Calculated properties

Compound  Space group  Functional  Mean electron mass [electron masses]  measured
brookite (TiO₂)  -  DFT-LDA  1.70  TiO2 (anatase, I41/amd): electron mass = 1 m_e (smallest effective mass, slightly oxygen-deficient)
AgLiSiO₃  No. 25  DFT (PBE)  0.48  -